formula, symmetry, functional, remark, K0 [GPa]
BaMgBiF, P4/nmm, PET-OMAD-S (machine-learned potential), -, 36
La2Rh2Ag, P2/m, PBEsol, doubtful: it relaxed to a cell whose proportions differ from the given one's by over 8%, 82